Calculated properties

Formula, Symmetry, System, Theory, Remark, Highest optical phonon frequency at Γ [cm-1]
tetragonal WPt3In2, P4/mmm, lattice parameters set to WNi3In2 values, hybrid DFT (HSE06), without LO-TO splitting, 241
monoclinic LiYCl4, C2/m, "uniaxial ε_[010] = +2%, ε⊥ = 0", PET-OMat-S+D3(BJ) (machine-learned potential), without LO-TO splitting, 305
tetragonal AgCuHgSiS4, I-4, -, DFT (r2SCAN), without LO-TO splitting, 495
tetragonal MgHgZn2S4, I-42m, -, DFT-PBEsol, without LO-TO splitting, 372
tetragonal Cr4Ru, I4/m, "+2% equibiaxial strain in (001), other strain components zero", DFT (r2SCAN), without LO-TO splitting, 289
orthorhombic Al3BP3As, Pmm2, -, MACE-MPA-0 (machine-learned potential), without LO-TO splitting, 490
rhombohedral Sn5S2Se2Te, R3m, -1.2% (10-10) biaxial strain, DFT-PBEsol, without LO-TO splitting, 215
tetragonal ScZr2MgN, P4/mmm, +0.8% (001) biaxial strain, PET-OMat-S (machine-learned potential), without LO-TO splitting, 514
orthorhombic Zr2CdN, Cmcm, -, DFT-PBEsol, without LO-TO splitting, 540
γ-Y2Si2O7, -, -, DFT (r2SCAN), without LO-TO splitting, 1126
monoclinic CsNaSn2O3, C2, -, DFT (r2SCAN), without LO-TO splitting, 670
trigonal BaSrCu2Ga2, P-3m1, -, hybrid DFT (HSE06), without LO-TO splitting, 168
trigonal SnPbGe2Te6, P312, "+1% equibiaxial strain in (0001), other strain components zero", r2SCAN+rVV10, without LO-TO splitting, 272
hexagonal MgMoN2, P63mc, -, DFT (r2SCAN), without LO-TO splitting, 877
tetragonal CuAlSnSe4, I-4, -, DFT (r2SCAN), without LO-TO splitting, 348
BaSn2Te3, P-3m1, -, PET-OMAD-S (machine-learned potential), without LO-TO splitting, 128
orthorhombic AgCu2Bi, Pmmn, lattice parameters set to InCu2Bi values, DFT-PBEsol, without LO-TO splitting, 212
monoclinic SnCl3, C2/m, -, r2SCAN+D3(BJ), without LO-TO splitting, 379
TeO3, R-3c, -1% biaxial strain in the (0001) plane, DFT-PBEsol, without LO-TO splitting, 799
Pd4Ge, Cmmm, -, hybrid DFT (HSE06), without LO-TO splitting, 242
tetragonal LiCa2NS, P4/mmm, -, DFT-PBEsol, without LO-TO splitting, 669
tetragonal BaMg4Ga2Si, P4/mmm, -, hybrid DFT (HSE06), without LO-TO splitting, 284
rhombohedral TiMo2Si2C5, R3m, -1% (0001) biaxial strain, DFT-PBEsol, without LO-TO splitting, 777
AgBiOTe, Cmme, at 1.5 GPa, MACE-MPA-0 (machine-learned potential), without LO-TO splitting, 386